1. a free-standing (001) film of 6 cation layers cut from monoclinic (P21/c) HfO2, 2×1 cell, bare, doped with 1 Ta for Hf and 1 N for O per 53 Å² cell, dopants in the second cation layer: r2SCAN+rVV10 (remark: not checked against measurements) shortest interatomic distance between Ta and N 1.96 angstrom, mean per-bond change in bond vector at large distances from the dopants 0.01 angstrom
2. substrate-free TiO2 film (tetragonal rutile, P42/mnm) with (110) orientation and 6 layers of cations, 2×1, no adsorbates, 1 Ta_Ti + 1 N_O / 38 Å², dopants in the outermost cation layer: r2SCAN+rVV10 (remark: not checked against measurements) shortest interatomic distance between Ta and N 4.19 angstrom, mean per-bond change in bond vector at large distances from the dopants 0.01 angstrom